| crystal | space group | system | method | result |
|---|---|---|---|---|
| monoclinic palladium diphosphide (PdP₂) | C2/c | (001) surface, a half layer of Pd termination above P | r2SCAN | surface energy 1.48 J/m2 |
| AlPSe3S | P1 | - | r²SCAN+rVV10 | volume 24.9 Å³/atom |